Calculated properties

formula & symmetry & functional & remark & heat of formation [eV per atom] \\
\hline
trigonal Mo$_{2}$HfCN$_{2}$ & P3m1 & PET-OMAD-S (machine-learned potential) & - & -0.63 \\
MgHgO2 & P3m1 & PBEsol & - & -1.41 \\
rhombohedral CoAg$_{2}$Cu$_{2}$ & R3m & MACE-MPA-0 (machine-learned potential) & - & 0.24 \\
hexagonal Pt$_{6}$GeSi$_{2}$ & P$\bar{6}$ & rSCAN & doubtful: it includes the strain energy of another functional's geometry & -0.55 \\